A (10-10) slab of InTeS2 (space group R-3m, #166) (6.5 Å thin film) was studied in DFT (PBEsol) (remark: doubtful: the reference from which the result counts may be unsound), where its surface energy equals 0.39 J/m². Within r2SCAN+D3(BJ), a (101) slab of Rb2TiCl4Br2 (space group I4/mmm, #139) (11.7 Å thin film) is found to have a surface energy of 0.17 J/m². A (100) slab of BaCaCuO3 (space group C2/m, #12) (6.2 Å thin film) was studied in r2SCAN+D3(BJ)-ATM, where its surface energy equals 0.74 J/m². The (10-10) surface of TaMo2N3 (space group P-31m) (8.6 Å film) was studied in PET-MAD-S 1.6 (machine-learned potential), where its surface energy equals 2.60 J/m². Within MACE-MPA-0 (machine-learned potential), the (110) surface of FePt4Pd (space group P4/mmm) (5.8 Å film) is found to have a surface energy of 2.00 J/m². Within DFT (PBEsol), a (101) slab of LaRu2P2 (space group I4/mmm, #139) (7.5 Å thin film) is found to have a surface energy of 1.76 J/m². A (101) slab of Sr2PdGa10 (space group I4/mmm, #139) (8.6 Å thin film) was studied in r2SCAN+rVV10 (remark: doubtful: it includes the strain energy of another functional's geometry), where its surface energy equals 1.07 J/m². A (10-10) slab of MgPb2S3 (space group P-3m1, #164) (13.8 Å thin film) was studied in HSE06 hybrid DFT, where its surface energy equals 0.39 J/m². The (110) surface of AgCu3 (space group P4/mmm) (3.8 Å film) was studied in HSE12 (remark: doubtful: it includes the strain energy of another functional's geometry), where its surface energy equals 1.19 J/m². A (100) slab of BaMg2O3 (space group Immm, #71) (7.1 Å thin film) was studied in HSE06 hybrid DFT, where its surface energy equals 1.23 J/m². Within HSE06 hybrid DFT, a (010) slab of In5Cl3I2 (space group C2/m, #12) (4.8 Å thin film) is found to have a surface energy of 0.05 J/m². A (11-20) slab of GeSi5C2 (space group P3m1, #156) (6.7 Å thin film) was studied in mBEEF (remark: doubtful: it includes the strain energy of another functional's geometry), where its surface energy equals 0.64 J/m². A (110) slab of VNi (space group P4/mmm, #123) (8.8 Å thin film) was studied in PET-OMat-S (machine-learned potential), where its surface energy equals 2.69 J/m². Within HISS, a (001) slab of MoRh2 (space group Pnma, #62) (16.4 Å thin film) (remark: doubtful: it includes the strain energy of another functional's geometry) is found to have a surface energy of 3.07 J/m². Within HSE06 hybrid DFT, a (010) slab of TaW2Mo (space group Imm2, #44) (9.0 Å thin film) (remark: doubtful: it includes the strain energy of another functional's geometry) is found to have a surface energy of 3.39 J/m². Within DFT (PBEsol), a (11-20) slab of TaNiSi (space group R-3m, #166) (5.8 Å thin film) is found to have a surface energy of 2.31 J/m².